Calculated properties

Crystal  Space group  Functional  Result
ordered FeGa$_{0.25}$Al$_{0.75}$  No. 47  r²SCAN  mean energy of a set of vacancies 1.29 eV
B$_{2}$NiOsW$_{2}$  No. 31  r²SCAN  density 15.92 g/cm³; energy above competing phases 166 meV/atom; cohesive energy 7.06 eV/atom; states at Fermi level 0.48 per eV per atom
PbGaF7  P21  HSE06  theoretical band gap 3.48 eV
Ge$_{2}$Sn  No. 74  r²SCAN  bulk modulus 58 GPa